DFT results

Calculations on a slab model of the monoclinic ZrO₂ (001) surface (P21/c, free-standing, 8 cation layers) (in-plane lattice relaxed, with areas as cut, bare) with one-shot HSE06 on r²SCAN+rVV10 orbitals and geometries (remark: this method missed its lab check; the k-mesh can miss a band edge) yield an average bulk-referenced IP of the two surfaces of 8.55 eV.